Compound & System & Method & Remark & ¹⁷O quadrupolar coupling constant C_Q [MHz] \\
\hline
low-density amorphous InGaZnO$_{4}$ (5.24 g/cm³) & O atom (bonded to 2 In and 2 Zn; 2.54 Å from the defect) at an O vacancy (charge +2; the missing O was bonded to 1 In, 1 Ga and 1 Zn; nearest metals In at 2.2 Å, Zn at 2.7 Å, Ga at 2.8 Å, Zn at 3.0 Å and Zn at 3.2 Å) & LAK on r²SCAN geometries & such values missed their lab check; a learned potential made the glass & -2.51 \\